r²SCAN+rVV10 gives Sr3Ag2Sb4 [C2/m, #12] a Re(ε) at 633 nm of 5.3 and an imaginary part of the relative permittivity at 633 nm of 10.
r2SCAN meta-GGA predicts that SrZrPd2Sb2 [P-3m1] has a Re(ε) at 633 nm of 12 and an imaginary part of the relative permittivity at 633 nm of 18.
r2SCAN meta-GGA predicts that Zr4AlGe [P4/mcc] has a Re(ε) at 633 nm of 2.9 and an imaginary part of the relative permittivity at 633 nm of 18.
r2SCAN meta-GGA predicts that HfNb3B4 [Pmm2, #25] has a Re(ε) at 633 nm of 2.7 and an imaginary part of the relative permittivity at 633 nm of 19.